Computed values

[DD-PBE0] LaFCl2 (R3m, no. 160), under 8 GPa: computed minimum vertical band gap = 7.136 eV
[PET-OMAD-S (machine-learned potential)] SrMoAsO2 (P4/mmm): volume per atom = 16.1 Å³/atom